First-principles data

r²SCAN+D3(BJ) gives a neutral C vacancy in Ti3C2As (space group P6_3/mmc) (48-atom host supercell, chemical potentials taken from the elemental phases) (remark: doubtful: it includes the strain energy of another functional's geometry) a formation enthalpy of 2.47 eV. HSE06+D3 gives a freestanding sheet of H3CdSI3 (space group P1) (1L) (remark: doubtful) an electron affinity of 2.61 eV. GGA-PBEsol predicts that an Al atom occupying a Pt lattice site in Pt2In3 (space group P-3m1) (substitution level 1/12) (remark: doubtful) has a substitution energy E_sub of 1.66 eV. r²SCAN+D3(BJ)-ATM gives the (110) Sr4RhAg surface (space group C2/c) (14.3-Å-thick slab) an electron work function of 2.77 eV. GGA-PBEsol predicts that the (11-20) surface of Li4SrAs2 (space group R-3m) (8.7 Å film) has a γ_surf of 0.81 J/m2. mBEEF predicts that a S atom occupying an As lattice site (site 2 of 2) in Y4SiAs2Se (space group I-4m2) (substitution level 1/8) (remark: doubtful: it includes the strain energy of another functional's geometry) has a substitution energy E_sub of -1.25 eV. r²SCAN0 gives a neutral Se vacancy (site 5 of 5) in Mg2Cd4SSe5 (space group Pm) (48-atom cell) (remark: doubtful: the step to a band edge, which was taken from another method's bands, may not hold here) a calculated max. energy gap near E_F of 3.011 eV and a calculated E_LUMO − E_HOMO of 3.011 eV. GGA-PBEsol gives ZnHf2O5 (space group Cmcm) an atomic volume of 13.2 Å³ per atom.